Simulation summary

When a (11-20) slab of Sr2PdAl (R3m) (13.1 Å thin film) is calculated with r2SCAN meta-GGA, the mean distance to the nearest neighbour is 2.840 Å, the distance between the film's outermost nuclei is 10.87 Å and the shortest distance between two atoms is 2.412 Å.
When the (001) surface of ZnMoO4 (P2/c) (7.3 Å film) is calculated with GGA-PBEsol, the ionization energy is 7.64 eV.
When a (11-20) slab of LaTlSSe (R3m) (10.7 Å thin film) is calculated with N12-SX, the theoretical band gap is 2.27 eV.
We ran rSCAN on CoPtNi3Al3 (Amm2) and found that its density of states within about 0.4 eV of the Fermi level is 0.644 states/eV per atom.
We ran HSEsol on a (110) slab of Ag3CuAl2 (P4mm) (4.3 Å thin film) and found that its work function is 4.29 eV.
When Sn(As) (next to 6 In) in In5AlAs3Sb3 (Amm2) (1 out of 12) is calculated with SOGGA11, the density of states within about 0.4 eV of the Fermi level is 0.357 states/eV per atom.
We ran HSE06 hybrid DFT on neutral Va(As) (site 2 of 4) in Ga7P3As4 (R3m) (supercell of 42 atoms) (remark: doubtful) and found that its net spin moment of the cell is 0.500 μB and its largest spin moment on one atom is 0.053 μB.
We ran HSE06 hybrid DFT on KCuH2 (I-42d) and found that its volume is 13.8 Å³/atom.
We ran GGA-PBEsol on the (100) surface of AgMnO2 (C2/m) (10.7 Å film) (remark: not the ground state) and found that its ionization energy is 4.58 eV.
We ran HISS on Ge substituting for Mn (4-fold site) in CuMn5S8 (I-4m2) (1 in 10) and found that its net spin moment of the cell is 11 μB and its largest spin moment on one atom is 4.220 μB.
When Cd substituting for In in MgSc2In (P4/mmm) (1 in 8) is calculated with r2SCAN meta-GGA, the lattice constant a is 4.595 Å, the lattice constant c is 4.247 Å, the mean distance from the doped site to its 12 nearest neighbours is 3.159 Å and the change in volume per atom is -0.108 %.
We ran mBEEF on Tl(In) in AgZnInSe3 (Cm) (1 out of 6) (remark: doubtful: it includes the strain energy of another functional's geometry) and found that its substitution energy is 1.02 eV.
We ran r2SCAN meta-GGA on the (11-20) surface of NiB4 (R-3m) (8.7 Å film) and found that its density of states within about 0.2 eV of the Fermi level is 0.194 states/eV per atom.
We ran AM05 on a (10-10) slab of NbV5 (P-3m1) (7.4 Å thin film) and found that its work function is 3.34 eV.
We ran DFT-LDA on the (100) surface of InGa2As2Sb (Imm2) (4.2 Å film) (remark: doubtful: it includes the strain energy of another functional's geometry) and found that its surface energy is 0.56 J/m2.
We ran r2SCAN+rVV10 on F(O) in La5Si3O (P63/mcm) (1 out of 4) and found that its substitution energy is 0.21 eV.
When a neutral Y-on-Ba antisite in Ba2YHfO6 (Fm-3m) (40-atom cell) is calculated with rVV10, the density of states within about 0.4 eV of the Fermi level is 0.706 states/eV per atom.
When a (110) slab of Hf4MoPd (P4/mmm) (9.4 Å thin film) is calculated with r2SCAN meta-GGA, the work function is 4.28 eV.
We ran GGA-PBEsol on K3AuBr2 (Immm) and found that its theoretical band gap is 3.36 eV.
We ran DFT-LDA on HgP2 (Pna21) and found that its mean electron effective mass is 0.23 m_e.
We ran r2SCAN+D3(BJ)-ATM on the (11-20) surface of MgSc2Se (R-3m) (9.0 Å film) and found that its density of states within about 0.2 eV of the Fermi level is 0.814 states/eV per atom.
When a (11-20) slab of TaVMoC2 (R3m) (9.1 Å thin film) is calculated with HISS+SOC, the density of states within about 0.2 eV of the Fermi level is 0.369 states/eV per atom.
We ran GGA-PBEsol on GeSi4C (Imm2) and found that its density of states within about 0.4 eV of the Fermi level is 0.062 states/eV per atom.
When neutral Va(Cr) in Nb2WCrC2 (P4mm) (supercell of 24 atoms) is calculated with r2SCAN meta-GGA, the density of states within about 0.4 eV of the Fermi level is 0.420 states/eV per atom.
We ran MS1 on Zr(Nb) (8-fold site) in Nb3Ru4In (R-3m) (1 out of 12) (remark: doubtful: it includes the strain energy of another functional's geometry) and found that its substitution energy is -0.90 eV.
When Cd(V) in rutile VO2 (P42/mnm) (1 out of 8) is calculated with DFT-LDA, the density of states within about 0.4 eV of the Fermi level is 0.479 states/eV per atom, the spin polarisation near the Fermi level is 54.26 %, the net spin moment of the cell is 5.084 μB and the largest spin moment on one atom is 1.414 μB.
When SrO2 (Pnma) is calculated with HSE06 hybrid DFT, the theoretical band gap is 4.36 eV.
We ran GGA-PBEsol on Hg(Au) in K2AuP (Cmcm) (1 out of 8) (remark: doubtful) and found that its substitution energy is 1.12 eV.
We ran SG4 on the (010) surface of LaTeO4F (C2/m) (7.6 Å film) and found that its electron affinity is 3.94 eV.
We ran r2SCAN meta-GGA on Cu6SbAsSe8 (Amm2) and found that its density of states within about 0.4 eV of the Fermi level is 0.509 states/eV per atom and its energy of mixing from Cu3AsSe4 and Cu3SbSe4 in the Pmm2 structure is 1.587 meV/atom.
We ran PBEsol+SOC on a (110) slab of GdPtSi (I41md) (4.3 Å thin film) and found that its surface energy is 1.82 J/m2.
We ran GGA-PBEsol on the (001) surface of Pd5S2 (C2/c) (8.0 Å film) and found that its work function is 5.21 eV.